DFT results

r2SCAN ΔSCF on r2SCAN+rVV10 geometries gives a surface Zn atom (bonded to 3 O, and to Cl of the adsorbate; 1.3 Å below the adsorbate-free surface's top heavy atom; one of 2 alike) beside reacted AlCl3 (split into AlCl2 (on O and Zn) and Cl (on Zn)) on hydroxylated (0001) slab of wurtzite ZnO (bridging OH: 5.6 nm⁻²) (coverage = 0.92/nm2) (remark: its lab check passed, but had no case like this; the slab has an unscreened polarization field; the slab's own field lowers the top's lines by roughly 0.2 eV against the substrate's; its calibration, in a metal, may not carry over; other products may be lower) a Zn 2p3/2 binding energy (referenced to the vacuum level of the adsorbate-free surface, calibrated to one measured line) of 1024.50 eV.